First-principles data

* zinc-blende GaAs (F-43m), Ga on As's site next to O on As's site, charge +1: DFT (r2SCAN) (remark: the ground state's spin is unsure) Bader charge of As (mean over 2 atoms 5.0 Å from the defect's centre) -0.67 e, Bader charge of As (one atom 5.3 Å from the defect's centre) -0.66 e, Bader charge of As (one atom 5.7 Å from the defect's centre) -0.67 e